Calculated properties

Formula, Symmetry, Case, Functional, Remark, Result
TaPt3Se8, P2/m, +2.4% biaxial strain in the (100) plane, PBE+D3(BJ), -, energy relative to the unstrained structure 9.253 meV per atom; mean in-plane normal stress in the tension-positive convention 2.974 GPa
SnPbGe2, P-4m2, -2% uniaxial strain along [001], GGA-PBEsol, -, energy relative to the unstrained structure 1.850 meV per atom; uniaxial stress (tension positive) -0.925 GPa
In3AlO6, R3, -2.4% biaxial strain in the (0001) plane, GGA-PBEsol, -, energy relative to the unstrained structure 16.04 meV per atom; mean in-plane normal stress in the tension-positive convention -9.443 GPa
Cd4SSeTe2, P3m1, "+1.5% biaxial strain in the (0001) plane, other dimensions held", WC, -, energy relative to the unstrained structure 2.410 meV per atom; mean in-plane normal stress in the tension-positive convention 1.494 GPa
WO3, Pm-3m, +0.75% biaxial strain in the (110) plane, SevenNet-0 (machine-learned potential), -, energy relative to the unstrained structure 1.987 meV per atom; mean in-plane normal stress in the tension-positive convention 2.921 GPa
Cu2PbO2, C2/c, -0.75% biaxial strain in the (010) plane, SevenNet-0 (machine-learned potential), -, energy relative to the unstrained structure 0.444 meV per atom; mean in-plane normal stress in the tension-positive convention -0.615 GPa
Ca2NI, R-3m, -3% uniaxial strain along [11-20], GGA-PBEsol, -, energy relative to the unstrained structure 7.030 meV per atom; uniaxial stress (tension positive) -3.482 GPa
Ga2TeSe, R3m, +2% biaxial strain in the (0001) plane, DFT-LDA, -, energy relative to the unstrained structure 5.875 meV per atom; mean in-plane normal stress in the tension-positive convention 1.761 GPa
Sr2ScTaO6, P4/mmm, +5.4% shear strain between [110] and [001], PET-OMat-S+D3(BJ) (machine-learned potential), -, energy relative to the unstrained structure 8.531 meV per atom; shear stress 3.816 GPa
anatase-type ZrO2, I41/amd, +1.5% biaxial strain in the (001) plane, GGA-PBEsol, -, energy relative to the unstrained structure 4.858 meV per atom; mean in-plane normal stress in the tension-positive convention 3.818 GPa
rock-salt MgS, Fm-3m, -1% biaxial strain in the (001) plane, PET-OMAD-S (machine-learned potential), -, energy relative to the unstrained structure 1.853 meV per atom; mean in-plane normal stress in the tension-positive convention -1.746 GPa
InGaSSe, -, "isolated sheet, -1.5% biaxial strain in its plane", r2SCAN+D4, -, energy relative to the unstrained structure 4.240 meV per atom; mean in-plane 2D stress (positive = tensile) -1.453 N/m
CoFe, P-6m2, +2% uniaxial strain along [0001], MEAM (force field), -, energy relative to the unstrained structure 4.131 meV per atom; uniaxial stress (tension positive) 5.774 GPa
Co8Si3Ge, Pm, +0.5% biaxial strain in the (001) plane, MACE-MPA-0 (machine-learned potential), -, energy relative to the unstrained structure 0.579 meV per atom; mean in-plane normal stress in the tension-positive convention 1.681 GPa
γ′-Fe3NiN, -, -1.5% uniaxial strain along [110], DFT-LDA, doubtful: it includes the strain energy of another functional's geometry, energy relative to the unstrained structure -3.706 meV per atom
Ba2ZrSnO6, P4/mmm, +1.2% biaxial strain in the (001) plane, DFT-LDA, -, energy relative to the unstrained structure 4.482 meV per atom; mean in-plane normal stress in the tension-positive convention 4.075 GPa
SnGe, Pmm2, -1% uniaxial strain along [010], GFN1-xTB (tight binding), -, energy relative to the unstrained structure 0.406 meV per atom; uniaxial stress (tension positive) -0.546 GPa
CuCr4AlTe8, F-43m, -1.2% uniaxial strain along [110], MACE-MPA-0 (machine-learned potential), -, energy relative to the unstrained structure 0.616 meV per atom; uniaxial stress (tension positive) -0.596 GPa
γ-TiH, P42/mmc, -1.5% biaxial strain in the (001) plane, PET-OMAD-S (machine-learned potential), -, energy relative to the unstrained structure 1.389 meV per atom; mean in-plane normal stress in the tension-positive convention -1.624 GPa
alpha-SnO, P4/nmm, +1.2% biaxial strain in the (001) plane, PBE+D3(BJ), -, energy relative to the unstrained structure 2.169 meV per atom; mean in-plane normal stress in the tension-positive convention 1.883 GPa
ZrNCl, -, "isolated sheet, -1.5% uniaxial strain in its plane, at right angles to a shortest lattice vector", SevenNet-0 (machine-learned potential), -, "energy relative to the unstrained structure 1.286 meV per atom; in-plane uniaxial stress (+ tensile, − compressive) -1.414 N/m"
ScB12, Fm-3m, -2.25% biaxial strain in the (110) plane, PET-MAD-S 1.6 (machine-learned potential), -, energy relative to the unstrained structure 14.04 meV per atom; mean in-plane normal stress in the tension-positive convention -13.46 GPa
MgHgSeTe, R3m, -4.5% uniaxial strain along [1-100], r²SCAN, -, energy relative to the unstrained structure 8.334 meV per atom; uniaxial stress (tension positive) -1.789 GPa
Zn3PSb, Pmm2, "+2.4% biaxial strain in the (001) plane, other dimensions held", MACE-MPA-0 (machine-learned potential), -, energy relative to the unstrained structure 8.515 meV per atom; mean in-plane normal stress in the tension-positive convention 2.417 GPa